Q: What does r2SCAN give for MgAl$_{2}$Te$_{2}$S$_{2}$ (P$\bar{3}$m1, no. 164)?
A: The energy of formation is -1.1 eV per atom.

Task: estimate the r2SCAN result for YbCdPb (P$\bar{6}$2m, no. 189).
Answer: plasma energy in r2SCAN 1.73 eV, phonon-limited resistivity at 77 K by Ziman's formula in r2SCAN 16.86 μΩ cm, rise of the phonon-limited resistivity with temperature at 300 K in r2SCAN 0.339 % per K, Drude lifetime of the electrons at 300 K in r2SCAN 22.2 fs, ratio of the highest to the lowest resistivity by direction 1.83 and phonon-limited resistivity at 300 K along the best direction 51.31 μΩ cm

Q: What does r2SCAN+rVV10 give for CaV2O6 (C2/m)?
A: The volume is 12 Å³ per atom.

Q: What does r2SCAN+rVV10 give for CaMgAs$_{2}$O$_{7}$ (C2, no. 5)?
A: The volume is 13 Å³ per atom.